Simulation summary

Ga₃Bi₃Te₄Se₂ [P-1, #2]; r2SCAN+SOC (remark: doubtful: it includes the strain energy of another functional's geometry); excess enthalpy over a mechanical mixture of R-3m GaBiTe₂ and R-3m GaBiSe₂: 14.14 meV/atom